DFT results

B1WC gives InAl3N4 (Amm2) a theoretical minimum direct energy gap of 3.115 eV.

r²SCAN predicts that ordered Sn₀.₂₅Ge₀.₅Si₀.₂₅O₂ (No. 71) has a theoretical minimum direct energy gap of 2.803 eV.

mTASK gives sodium yttrium bismuth telluride (Na₂YBiTe₄) (No. 10) (biaxially strained by +2% in the (100) plane) a theoretical minimum direct energy gap of 2.506 eV.

rev-vdW-DF2 gives Mg2Cd3SSe4 (R3m) a theoretical minimum direct energy gap of 0.968 eV.